Computed values

At the PBEsol on HSE06 geometries level, a B substitutional on Si in sinoite (Si₂N₂O) (charge +1, spin 1, about C1 symmetry, nucleus: Si with 1 O at 1.61 Å and 3 N at 1.70 to 1.82 Å, 3.4 Å from the atom with the most spin, mean of 2 alike) (remark: the isotropic part lacks core polarization) shows an A_iso(²⁹Si) of 9.25 MHz and an axial component b of the ²⁹Si hyperfine tensor (A∥ = a + 2b) of -0.15 MHz.
According to DD-PBE0, H_i in a-Ga-Zn-O (Ga:Zn = 1:5) (sample #4 (150 atoms), Fermi level at the CBM, relative to ½H₂) (remark: a learned potential made the glass; the activation energy is too high, to judge by measurements; the highest saddle's energy is only estimated) has a combined formation (lowest) and long-range migration energy, E_f + Eb, in the +1 charge state of 0.75 eV.
According to harmonic transition-state theory on optB88-vdW//rev-vdW-DF2, the reaction Mo((CH3)3CN)(NH2)* → Mo((CH3)3CN)(NH)* + H* on Mo/N-terminated β-Mo2N(001) (remark: the same calculation in rev-vdW-DF2 missed its lab check on barriers; the program warned about an electronic state) has a log10(kf/s⁻¹) at 200 °C of 2.3, a log10(kf/s⁻¹) at 300 °C of 4.2, a log10(kf/s⁻¹) at 400 °C of 5.5 and a 300 °C reverse rate constant per site at unit coverages, log10(k/s⁻¹) of 2.6.
According to DD-PBE0 on r²SCAN geometries, an extra Mo atom in amorphous TiO2 (charge +3, mean over cells) (remark: not checked against measurements; a learned potential made the glass; a lower path may be missing; charge or spin leaves the guest in some cells; an electronic state is unsure) has a ΔE‡ for 10 Å migration from the lowest-energy site of 3.26 eV.
According to RPBE//rev-vdW-DF2, a cyclo[CH(SiI₃)CHCHCHCH] adsorbate on C54-structured TiSi₂(111) with Si termination (remark: the same calculation in rev-vdW-DF2 missed its lab check) has a binding energy to the surface (negative if bound) of 0.48 eV and a ΔE_form (ref. HI(g), SiH₄(g), CH₄(g), H₂(g)) of 5.36 eV.
According to HSE06 on r²SCAN geometries, an In atom (bonded to 5 O at 2.04 to 2.30 Å) in amorphous indium gallium zinc oxide with an atomic ratio of In:Ga:Zn = 2:3:1 (pristine, quenched model 2) (remark: such values missed their lab check, which had only other elements; a learned potential made the glass) has a ¹¹⁵In nuclear quadrupole coupling constant (C_Q) of -263 MHz.
According to rev-vdW-DF2 on r²SCAN+rVV10 geometries, one He atom in organosilicate glass (SiCOH) with CH2 as a quarter of its bridges (modelled as Si32C16O48H32) (at one cell's bottleneck, in a ring of 7 Si and 7 O atoms, centred 2.46 Å from the nearest atom of the undisturbed glass, closest contact He to O 2.52 Å) (remark: not checked against measurements; the glass is a bond-switching model) has a permeation barrier (highest point on the lowest-barrier path through the glass, relative to the free gas) of 0.10 eV and a diffusion barrier (highest point on the lowest-barrier path through the glass, relative to the lowest-energy site) of 0.15 eV.
At the RPBE//rev-vdW-DF2 level, the surface reaction CHCHCHCHC_ads → CCHCHCHC_ads + H_ads on single-crystal Ir(211) (remark: not checked against measurements) shows a reaction energy with each species adsorbed separately of -0.08 eV.
At the ωB97M-V//r²SCAN+rVV10 level, the reaction SiMe3(NMe2) → SiMe3* + NMe2* (dissociative adsorption) on bare rutile TiO2(110) (lateral cell area of 1.15 nm²) (remark: not checked against measurements; sensitive to the slab's thickness) shows an adsorption energy before reaction (negative if bound) of -1.27 eV and a ΔE_rxn from the separated reactants to the product of -2.16 eV.
At the PBE0-D3(BJ)//ωB97X-D3(BJ) level, the gas-phase ion-pair formation e⁻ + GaCl(OEt) → Ga(OEt)⁺ + Cl⁻ + e⁻ (remark: not checked against measurements) shows a thermochemical threshold Eth(0 K) of 7.43 eV.
At the transition-state theory with Eckart tunneling on PBE0-D3(BJ)//ωB97X-D3(BJ) level, the gas-phase ligand exchange MoH2Cp2 + Al(C2H5)3 → MoH(C2H5)Cp2 + AlH(C2H5)2 (remark: not checked against measurements) shows a log10 of the high-pressure-limit rate constant (cm³ molecule⁻¹ s⁻¹) at 100 °C of -35.9, a log10 of the high-pressure-limit rate constant (cm³ molecule⁻¹ s⁻¹) at 200 °C of -31.8, a log10 of the high-pressure-limit rate constant (cm³ molecule⁻¹ s⁻¹) at 300 °C of -29.0 and a log10 of the high-pressure-limit rate constant (cm³ molecule⁻¹ s⁻¹) at 400 °C of -27.0.
According to r²SCAN on HSE06 geometries, interstitial H in theta-Al2O3 [C2/m] (charge 0, spin 1/2, about Cs symmetry, nucleus: H with 1 O at 1.52 Å, part of the defect and with the most spin) (remark: this charge is never the stable one) has a ¹H isotropic hyperfine coupling constant of 976 MHz, an electron–nuclear dipolar coupling A_dip of ¹H (A∥ = A_iso + 2A_dip) of 8.43 MHz and a spin density integrated over the atom's Voronoi cell of 0.535 electrons.
At the ωB97X-D3(BJ) level, gaseous Zn(NHMe)2 (name: bis(methylamido)zinc) shows a central atom–ligand distance d(Zn–N) of 1.801 angstrom and a N–Zn–N interatomic angle of 180 degrees.
At the r²SCAN+rVV10 level, the reaction MoO2Br2 → MoOBr2* + O* on clean Ru(0001) (slab cell with a surface area of 1.01 nm²) (remark: this method missed its lab check on barriers; a higher saddle may lie on the way; a lower path may exist; a structure isn't fully relaxed; the adsorbed molecule has a nearly broken bond) shows a reaction barrier from the adsorbed state of 1.57 eV.
According to r²SCAN+rVV10, the reaction Ru(EtCp)2 → C14H17Ru* + H* (by C-H scission; Ru(EtCp)2 = bis(ethylcyclopentadienyl)ruthenium) at a full inhibitor layer of pyridine (bound by pyridine → C5H4N* + ½ H2; 4.6 per nm²), less one molecule per cell, on bare Mo(110) (1.54 nm² cell) (remark: the inhibitors move aside, over an unknown barrier) has a reacting C···H separation at the transition state of 1.58 angstrom, a reacting H···Mo separation at the transition state of 2.20 angstrom and a reacting C···Mo separation at the transition state of 2.42 angstrom.
According to rev-vdW-DF2, an ordered monolayer of the alcohol C4H10O (R-OH → RO* + ½ H2, R = butyl) on clean Cu(111) (grafting density 4.55 molecules/nm², 1 per simulation cell) (remark: this kind of calculation missed its lab check; such tilts were far too large) has a polar angle of the tail axis measured from the substrate normal of 44 degrees.
According to HSE06 on r²SCAN geometries, an O atom (bonded to 2 In and 2 Zn; 2.75 Å from the defect) at an O vacancy holding one H (charge -1; as H on metal; the missing O was bonded to 3 In and 1 Zn; nearest metals In at 1.7 Å, Zn at 2.0 Å, Zn at 2.2 Å, Zn at 2.7 Å and Zn at 3.0 Å) in amorphous In-Zn oxide (In:Zn = 1:3) (remark: such values missed their lab check; a learned potential made the glass; it may ionize in a larger cell; metals trap two of the electrons, and in HSE06 such forms are almost never as stable as charge +1; the sign means little, as η is near 1) has a C_Q(¹⁷O) of -1.94 MHz.
At the LAK on r²SCAN geometries level, an O atom (bonded to 3 In; to 4 In without the defect; 2.59 Å from the defect) at interstitial H (charge -1; as a hydroxyl; nearest metals In at 2.7 Å, In at 2.9 Å, In at 2.9 Å, In at 3.0 Å and In at 3.2 Å) in amorphous In2O3 (remark: such values missed their lab check; a learned potential made the glass; the structure isn't a minimum in HSE06; it may ionize in a larger cell; metals trap two of the electrons, and in HSE06 such forms are almost never as stable as charge +1; includes a lasting rearrangement of the glass) shows a C_Q(¹⁷O) of -2.08 MHz.
According to r²SCAN-D4//ωB97X-D3(BJ), gaseous NiS (name: nickel monosulfide) (remark: not checked against measurements) has a vertical ionisation energy (VIE) of 8.80 eV and an adiabatic ionisation energy of 8.96 eV.
At the HSE06 on r²SCAN geometries level, an O atom (bonded to 3 In and 1 Zn; 3.29 Å from the defect) at interstitial H (charge -1; as a hydroxyl; nearest metals Zn at 2.5 Å, Zn at 2.6 Å, Zn at 2.7 Å, In at 2.8 Å and Zn at 3.0 Å) in amorphous In-Zn oxide (In:Zn = 1:1) (remark: such values missed their lab check; a learned potential made the glass; it may ionize in a larger cell; metals trap two of the electrons, and in HSE06 such forms are almost never as stable as charge +1; includes a lasting rearrangement of the glass) shows a C_Q(¹⁷O) of -1.19 MHz.
According to r²SCAN + transition-state theory with r²SCAN vibrations, the Cu vacancy on Al/Cu-terminated C2/m CuAl(001) (ideal cut, lowest-energy termination, cell with β = 125°) (remark: this method missed its lab check on pure metals' adatoms; a lower path may exist) has a log10 of the defect diffusion coefficient in cm²/s at 300 °C perpendicular to [01̄0] of -17.4, a base-10 logarithm of the surface mass-transport coefficient δD in cm³ s⁻¹ across [01̄0] at 100 °C, stoichiometric material of -37.1, a base-10 logarithm of the surface mass-transport coefficient δD in cm³ s⁻¹ across [01̄0] at 300 °C, stoichiometric material of -26.8 and a base-10 logarithm of the surface mass-transport coefficient δD in cm³ s⁻¹ across [01̄0] at 400 °C, stoichiometric material of -23.9.
According to ωB97X-D3(BJ), gaseous ReO2Cl3 (name: trichlorodioxorhenium) has a zero point energy (ZPE) of 0.303 eV, a lowest vibrational frequency in the harmonic approximation of 46 cm^-1 and a max. harmonic vib. freq. of 1111 cm^-1.
At the r2SCAN meta-GGA level, an Mo atom occupying an Zr site in amorphous Ru₅₀Zr₅₀ (unweighted average over sites) (remark: this method missed its lab check; a learned potential made the glass; only 1 site gave a value; sites were chosen for an easy hop of the host's atom) shows an Ea(vacancy hop) − Ea(Zr self-hop), from barrier difference minus vacancy binding of 0.48 eV.
At the HSE06 on r²SCAN geometries level, an O atom (bonded to 1 Ga and 2 Zn; 3.87 Å from the defect) at interstitial H (charge -1; as H on metal; nearest metals Ga at 1.8 Å, In at 1.8 Å, Zn at 2.5 Å, In at 2.8 Å and Ga at 2.8 Å) in amorphous In-Ga-Zn oxide (In:Ga:Zn = 4:2:3) (remark: such values missed their lab check; a learned potential made the glass; usually not the lowest form at this charge) shows a C_Q(¹⁷O) of 4.94 MHz.
According to B3LYP-D4/C-PCM with no outer waters, aqueous-phase [Hf(C₆H₆O₇)(H₂O)₅]2+ (dodecahedral, singlet, ligand bound by 1 alcohol OH and 2 carboxyl O, protonated at carboxyl O and coordinated alcohol O; ligand, in any protonation state: citrate) has a shortest hafnium–carboxyl oxygen bond length of 2.099 angstrom, a longest Hf–O coordination bond length to a carboxyl donor atom of 2.124 angstrom, a bond length from Hf to the ligand's alcohol OH of 2.264 Å, a shortest hafnium–water bond length of 2.207 angstrom and a longest Hf–O(H2O) bond of 2.295 angstrom.
At the PBE0-D3(BJ)//ωB97X-D3(BJ) level, the gas-phase dissociative ionization e⁻ + YCl2(SH) → YCl2⁺ + SH + 2 e⁻ (remark: not checked against measurements) shows a thermochemical threshold Eth(0 K) of 10.55 eV.
At the r²SCAN on r²SCAN+rVV10 geometries level, a Cl atom (in Cl2MoO2; bonded to Mo, and to Ru of the surface) of reacted MoO2Cl2 (split into Cl2MoO (on Al and Ru) and O (on Al and Ru)) on pristine RuAl(110) (coverage 1.00 × 10¹⁴ cm⁻²) (remark: other products may be lower) shows a Q_Bader of Cl (ground state) of -0.49 e, a Bader charge of Cl with the core hole (hole charge included) of -0.01 e and a number of electrons gained by the adsorbate on core-hole formation from Bader analysis, which overestimates the charge transfer of 0.69.
At the r²SCAN+rVV10 level, aluminum- and germanium-doped Pca2_1 Hf₀.₅Zr₀.₅O₂ with the two dopants on 12.5% and 6.25% of the cation sites respectively and 3.12% of the O sites vacant for charge compensation (zero pressure, one Hf₁₃Zr₁₃Al₄Ge₂O₆₂ SQS) (remark: not checked against measurements; the polar phase is strongly distorted) shows an ε∞ (mean) of 4.59.
According to HSE06+rVV10 on r²SCAN+rVV10 geometries, one Fe atom on free-standing monolayer h-BN with a four-atom hole (one N and its three neighbours) whose 6 rim atoms each carry one H (remark: the same calculation in r2SCAN+rVV10 missed its lab check) has an E_bind at the most favourable binding site, free-atom reference, positive when bound of 0.12 eV, an ETS (through-sheet penetration, free atom = 0) of 0.67 eV, an energy at the most stable site relative to an adatom on the pristine sheet of -0.13 eV and an energy of the penetration transition state referenced to the adatom on the pristine sheet of 0.66 eV.
At the PBEsol on HSE06 geometries level, interstitial H (charge +1; 5.4 Å into the Al0.25Ga0.75N from the interface at the Ga face (0001) of GaN; nearest its centre are H at 0.0 Å, N at 1.0 Å and Ga at 1.9 Å) in a stack of fully strained Al₀.₂₅Ga₀.₇₅N epilayer on GaN(0001) (remark: atoms' shifts narrowly missed their lab check; one small model of the interface; the alloy is an ordered stand-in) shows an initial-state contribution to the defect-induced N 1s binding-energy shift of an atom 1.0 Å from the defect's center of 0.74 eV, an initial-state contribution to the defect-induced Ga 2p binding-energy shift of an atom 1.9 Å from the defect's center of 1.17 eV, a defect-induced Ga 2p core-level binding energy shift (initial-state approximation, mean of 2 atoms at 2.4 Å from the defect centre) of 0.36 eV, an initial-state contribution to the defect-induced Al 2p binding-energy shift of an atom 2.4 Å from the defect's center of 0.33 eV, a defect-induced N 1s core-level binding energy shift (initial-state approximation, mean of 2 atoms at 2.6 Å from the defect centre) of 0.59 eV and an initial-state contribution to the defect-induced N 1s binding-energy shift of an atom 2.7 Å from the defect's center of 0.58 eV.
According to one-shot HSE06 on r²SCAN+rVV10 orbitals and geometries, an m-Hf₀.₅Zr₀.₅O₂ (1̄11) slab in vacuum (P21/c, 5 cation layers) (Hf and Zr ordered on alternate planes, 4 peroxide-forming O added to each side of the 44 Å² slab cell) (remark: not checked against measurements; the k-mesh can miss a band edge) has an ionization energy of the surface with the higher vacuum level of 8.36 eV, an ionisation energy I measured to the lower of the slab's two vacuum levels of 8.31 eV, a χ (face with higher E_vac) of 3.95 eV, a χ (surface with lower E_vac) of 3.91 eV and a calculated electronic band gap (counting any surface states) of 4.41 eV.
According to PBEsol at r²SCAN's lattice, the B–vacancy complex (B_Si–Vac_N) in beta-Si₃N₄ [P6₃/m] (charge 0, Cs symmetry, local vibrational mode: the only one, mainly a stretch of N-B) (remark: may lie within the host's longitudinal optical band) has a ν_harm of 1173 cm^-1.